Simulation summary

In experiments on LiInTe2 (I-42d), the density is 4.87 g/cm³ (tetragonal) and a = 6.418, c = 12.498 Å (chalcopyrite). Calculations on chalcopyrite LiInTe2 with DFT-r2SCAN yield a density ρ of 4.687 g cm⁻³, an average nearest-neighbor distance of 2.779 Å, a lattice parameter along the a axis of 6.492 Å, a unit-cell parameter c of 12.67 Å and an average distance from the Li site to its 4 nearest neighbors of 2.769 Å.